First-principles data

Formula  Symmetry  Case  Theory  Remark  Result
an isolated pair of neutral Ni and Se atoms  -  lowest electronic state found, head-on collision, by centre-of-mass energy  scalar-relativistic ωB97M-V  not checked against measurements  r_min(E = 1000 eV) 0.569 angstrom; r_min(E = 3000 eV) 0.396 angstrom
HfO2 (amorphous, bare surface)  -  MoO2Cl2 adsorbed on a full inhibitor layer of butanethiol (bound by BuSH → C4H9S* + H*; 0.8 per nm²), 1.19 nm² cell  transition-state theory on r²SCAN+rVV10  not checked against measurements; one patch of a glass that a learned potential made; with estimated vibrations  Arrhenius activation energy for molecular desorption (400 °C) 2.44 eV; base-10 logarithm of the Arrhenius A factor for non-dissociative desorption in s⁻¹ at 400 °C 18.6; decadic logarithm of the molecular desorption rate constant in s⁻¹ at 250 °C -4.8; decadic logarithm of the molecular desorption rate constant in s⁻¹ at 400 °C 0.4; decadic logarithm of the molecular desorption rate constant in s⁻¹ at 550 °C 3.7
4H-SiC(0001) surface functionalized with one OH at each top-layer Si site  -  Hf atom (bonded to 4 F, and to 3 O of the surface) of intact adsorbed HfF4, coverage 1.02 per nm²  HSE06 ΔSCF on r²SCAN+rVV10 geometries  not checked against measurements; an idealized termination; less sure for a transition metal in a compound  shift in Hf 4f7/2 core ionisation energy relative to hafnium attached to 4 F in HfF4 gas -3.24 eV
bare Ru(0001)  -  reaction Ru(tmm)(CO)3 → C7H5O3Ru* + H* (by C-H scission; Ru(tmm)(CO)3 = tricarbonyl(trimethylenemethane)ruthenium) at a full inhibitor layer of acetic acid (bound by AcOH → C2H3O2* + ½ H2; 7.6 per nm²), 1.57 nm² cell, gas at 10 Pa  transition-state theory on r²SCAN+rVV10  not checked against measurements; from a constrained structure, not a true saddle; the inhibitors move aside, over an unknown barrier; with estimated vibrations  log10(A / s⁻¹) for the reaction from the adsorbed state at 250 °C 12.5; log10 k_fwd (k_fwd in s⁻¹, adsorbed reactant) at 250 °C -39.0
aqueous Si–O scission in a SiF3-OSi(OH)3 cluster used to model SiO2 (H2O as the attacking species, ethylenediamine as the promoter)  -  3 further explicit waters, etchant at 1 mol/L, associative path  ωB97M-V/C-PCM//B3LYP-D4  this method missed its lab check  ΔG(separated reactants → reactant complex) at 25 °C -3.9 kJ mol⁻¹; Gibbs energy of activation Δ‡G for TS1 measured from the isolated reactants (formation of the Si-O bond, 25 °C) 6.9 kJ mol⁻¹; relative free energy ΔG of the adduct IM1 at 25 °C (separated reactants taken as zero) -5.3 kJ mol⁻¹; Gibbs free energy of TS2 (2 H transfers) relative to the separated reactants at 25 °C 1.1 kJ mol⁻¹; ΔG of the second intermediate vs. separated reactants (adduct, 25 °C) -62.0 kJ mol⁻¹; relative Gibbs energy of TS3 at 25 °C (Si-O bond formation and H transfer, separated reactants = 0) -26.2 kJ mol⁻¹
surface decomposition of CH3N* to CH3* + N* on the Al termination of RuAl(100)  -  -  r²SCAN+rVV10//rev-vdW-DF2  not checked against measurements  energy change of the surface reaction, each species adsorbed on its own -0.21 eV
orthorhombic Nb2B3  Cmcm  r2SCAN structure, axes c < a < b  DFT-HSE06  -  vF (Fermi-surface average) 7.86 ×10⁵ m/s
Si nitride Si-N bond cleavage by F⁻ (Si(NH2)3-NHSiH3 cluster, water as solvent)  -  3 further explicit waters, etchant at 1 mol/L, associative path  DLPNO-CCSD(T)/CBS//B3LYP-D4 plus ωB97M-V/SMD solvation  this method missed its lab check; the change with temperature is unreliable; ωB97M-V's Si-N barriers are far below those from measured etch rates  lg(k/s⁻¹) per bond from Eyring theory at 80 °C and c(etchant) = 1 mol/L -2.5
amorphous InGaZnO4 quenched at 270 K/ps  -  Ga atom (bonded to 5 O; 3.74 Å from the defect) at an O vacancy holding one H (charge -1; as H on metal; the missing O was bonded to 2 In and 2 Zn; nearest metals Zn at 1.9 Å, In at 2.0 Å, In at 2.5 Å, Zn at 2.8 Å and In at 3.5 Å)  LAK on r²SCAN geometries  such values missed their lab check; a learned potential made the glass; metals trap two of the electrons, and in HSE06 such forms are almost never as stable as charge +1; includes a lasting rearrangement of the glass  ⁷¹Ga quadrupolar coupling constant C_Q -24.1 MHz
interstitial O2 molecule in amorphous In-Ga-Zn oxide (In:Ga:Zn = 1:1:4)  -  at a site beside a void where it rests at charge 0 as a triplet O2 molecule, with O bonded to Zn at 2.41 Å, and O bonded to Zn at 2.22 Å, Fermi level at the conduction band minimum, against O2 gas  HISS  a learned potential made the glass; not checked against measurements, and a related check on crystals missed; without dispersion; one site in one model  formation energy in charge state 0 0.78 eV; formation energy in charge state -1 -0.72 eV; formation energy in charge state -2 -1.01 eV
first transition state in the aqueous cleavage of the Si-Si bond of SiH(GeH3)(SiH3)-SiH3 (a cluster model of SiGe) by OH⁻  -  3 further explicit waters, etchant at 1 mol/L, associative path; at this point: Si-O forms  B3LYP-D4/C-PCM  -  length of the Si–Si bond to the leaving group 2.335 angstrom; imaginary frequency (absolute value) 105 cm-1; length of the forming Si–O bond 2.382 angstrom; angle between the incoming and leaving groups at the reaction center 81 °
scission of the Si-N bond of Si(NH2)2(OH)-NHSiH3 (a Si3N4 model cluster) by H2PO4⁻ in aqueous solution  -  3 further explicit waters, etchant at 1 mol/L, associative path  ωB97M-V/C-PCM//B3LYP-D4  this method missed its lab check; the change with temperature is unreliable; ωB97M-V's Si-N barriers are far below those from measured etch rates  lg(k/s⁻¹) per bond from Eyring theory at 80 °C and c(etchant) = 1 mol/L 3.9; lg(k/s⁻¹) per bond from Eyring theory at 160 °C and c(etchant) = 1 mol/L 3.7
zinc blende boron phosphide  F-43m  Ni_i defect, neutral  HSE06 (partly with r²SCAN force constants) + T-matrix  not checked against measurements  resonant frequency of phonon–defect scattering 2.8 THz
a-Al2O3 with a surface fluorine concentration of 7.2 at./nm²  -  etch step *AlF + HF(g) → *AlF-F + H (on 1 O) (HF splitting its H-F bond), at a site with one Al that starts bonded to F at 1.78, O at 1.80, O at 1.88, O at 1.88 and O at 1.88 Å, 1.11 nm² cell  RPBE//r²SCAN+rVV10  not checked against measurements; a lower path may exist; a surface atom is also pulled from its site; one patch of a glass that a learned potential made; one site of one small amorphous model; the surface is metastable, as it has a lower form  activation energy from the adsorbed state 0.49 eV; transition state energy ETS referenced to the free reactants -0.13 eV; ΔE‡_rev 1.13 eV
the reaction Mo(acac)2* → Mo(CH3C(O)CHC(CH2)O)(acac)* + H* on Mo(321)  -  acac: acetylacetonate  r²SCAN+rVV10//rev-vdW-DF2  the same calculation in rev-vdW-DF2 missed its lab check; the top lies below the separated reactants or products  activation barrier relative to the adsorbed reactant -0.10 eV
polar orthorhombic (Pca21) HfO2 with Co on 3.12% of the cation sites and compensating vacancies on 1.56% of the O sites  -  stress-free, one quasi-random Hf31CoO63 cell, uniform polarization reversal with oxygen crossing the cation planes, through Pbcm  HSE06 on r²SCAN+rVV10 geometries  not checked against measurements  switching barrier Eb 187.9 meV per formula unit
the reaction Pt(MeCp)(CH3)3* → Pt(MeCp)(CH2)(CH3)2* + H* on Pt(111)  -  -  rev-vdW-DF2  this method puts whole depositions too far uphill  energy change of the surface reaction, each species adsorbed on its own -1.52 eV
cubic BN (boron nitride)  F-43m  P_B defect  DFT-HSE06  -  d_min(P–N), q = +2 1.63 angstrom; magnitude of the P displacement from its lattice site for defect charge +2 0.00 angstrom; d_min(P–N), q = +1 1.66 angstrom; magnitude of the P displacement from its lattice site for defect charge +1 0.20 angstrom; d_min(P–N), q = 0 1.66 angstrom; magnitude of the P displacement from its lattice site for defect charge 0 0.31 angstrom
SiN on tetragonal WSi2(112) with Si termination  -  -  rev-vdW-DF2  the surface itself rearranges  nearest-neighbour N_ads–Si_surf distance 1.81 angstrom; nearest-neighbour N_ads–W_surf distance 2.25 angstrom; nearest-neighbor distance from adsorbate Si to surface Si 2.45 angstrom; nearest-neighbour Si_ads–W_surf distance 2.70 angstrom; nitrogen–silicon bond length in the adsorbate 1.88 angstrom
substitutional defect Te_Se in an unsupported 1T-SnSe2 sheet one monolayer thick  -  -  DFT-HSE06  such sites, shapes and spins missed their lab check  net magnetic moment from spin at q = +2 0.0 μB; shortest Te–Se bond length, charge state +2 2.58 angstrom; atomic charge of Te by Bader partitioning, total charge +2 -0.05 e; net magnetic moment from spin at q = +1 1 μB; shortest Te–Sn bond length, charge state +1 2.90 angstrom; atomic charge of Te by Bader partitioning, total charge +1 -0.31 e
bare cobalt(0001)  -  reaction Ru(dmbd)(CO)3 → Ru(dmbd)(CO)2* + CO* (Ru(dmbd)(CO)3 = tricarbonyl(2,3-dimethylbutadiene)ruthenium), 0.84 nm² cell  RPBE//r²SCAN+rVV10  not checked against measurements  ΔEr for forming the adsorbed products from the non-interacting reactants, with the surface annealed -0.67 eV
β′-AgZn  Pm-3m  -  DFT-PBEsol  not checked against measurements  ρ₀λ product (constant mean free path approximation) 8.02 ×10⁻¹⁶ Ω m²
Al_Hf–V_O pair at the 180° (010) DW in polar o-phase HfO2 (Pca2_1)  -  with the tetragonal pattern kept and the polar layers in register, charge +1, defect at (0, 0, 0) and (0.25, -0.25, 0.25) of the non-polar parent's cell, 3-fold O site, one defect per 53 Å² of wall  LDA on r²SCAN+rVV10 geometries  not checked against measurements; the defect partly reverses its neighbours; the wall slides freely from some places; uncorrected for its images' field, which can attract the wall  Eb to the domain wall (positive if attractive) 0.377 eV
Ba-doped polar orthorhombic ZrO2 (Pca2₁) with Ba on 3.12% of cation sites and charge-compensating vacancies on 1.56% of O sites  -  (001) film at +2% biaxial strain, one quasi-random Zr31BaO63 cell, single domain, axis 1 the long one and 3 along the polarization as counted from fluorite  r²SCAN+rVV10  not checked against measurements  piezoelectric stress constant e33 -2.18 C m⁻²; piezoelectric stress constant e31 -3.03 C m⁻²; piezoelectric stress constant e32 -2.41 C m⁻²; piezoelectric stress constant e15 -0.59 C m⁻²; piezoelectric stress constant e24 0.47 C m⁻²
the reaction RhCp(CO)2* → Rh(cyclo[CCHCHCHCH])(CO)2* + H* on Rh(111) precovered with 5.7 CO per nm²  -  1.57 nm² cell  r²SCAN+rVV10//rev-vdW-DF2  the same calculation in rev-vdW-DF2 missed its lab check on clean surfaces' barriers; the barrier may be too high, as the path starts above the reactants' lowest state; the slab's lower magnetic state isn't used; the clean surface's value is doubtful; the clean surface's cell may differ in width  transition-state destabilization relative to the clean surface, both energies referenced to the gas (positive = less stable) 0.00 eV
gas-phase dissociation InMe(OSiMe3)⁻ → InMe⁻ + OSiMe3  -  -  ωB97M-V//ωB97X-D3(BJ)  not checked against measurements  dissociation energy at 0 K 4.49 eV
a regular O atom near the interface of amorphous Al2O3 on bixbyite In2O3(001)  -  1.9 Å into the amorphous Al2O3 from interface 2, total charge +1, reaction: O-H → H on another O, sought towards the channel's middle  DFT-r2SCAN  one path at one site in one model; not checked against measurements  forward barrier height 0.28 eV; activation energy for the reverse reaction, Ea,r 0.77 eV; total-energy change from initial to final state -0.48 eV
pseudomorphic Co on clean TiN(100)  -  2 monolayers  r²SCAN+rVV10  -  work function 3.96 eV; nearest-neighbour distance between first-layer atoms and substrate N atoms 1.95 angstrom; mean Bader charge per first-layer atom -0.04 e; absolute Hirshfeld spin moment per atom of the top layer 2.03 μB; top-layer d-band center, εd − EF -1.79 eV
a vacancy of Mo in free-standing monolayer 2H-MoSe2  -  -  r²SCAN+rVV10  not checked against measurements  E_form (neutral, bcc Mo reference) 6.13 eV; neutral defect formation energy (Mo-rich) 6.13 eV; neutral defect formation energy (Se-rich) 4.09 eV
gas-phase dissociative ionization e⁻ + CF3CH=CF2 → CF2=CH + CF3⁺ + 2 e⁻  -  parent molecule: 1,1,3,3,3-pentafluoropropene  r²SCAN-D4//ωB97X-D3(BJ)  -  thermodynamic threshold (T = 0 K) 13.55 eV
perovskite LaLuO3  -  stress-free, space group Pnma  DFT-PBEsol  not checked against measurements  ω_min of the optical phonons at Γ (20-atom cell, nonanalytic term excluded) 77 cm-1; highest zone-centre optical phonon frequency in the 20-atom cell without LO-TO splitting 638 cm-1
a shorted capacitor of tetragonal (P4mm) KNbO3 (001) between Al(001) electrodes  -  16 cation planes thick, ending in NbO2 below and KO above, fcc Al strained to fit the film, abrupt single-domain model, at the top electrode  TASK on r²SCAN+rVV10 geometries  the same calculation in r2SCAN+rVV10 missed its lab check; an electrode reconstructed; sensitive to the k-mesh; carriers spilled into the film in r2SCAN+rVV10, so barriers and fields reflect a pinned band edge, not the interface; includes any change in the interface's bonding  change in electron barrier height on polarisation reversal (pointing away from the electrode minus towards it) 0.35 eV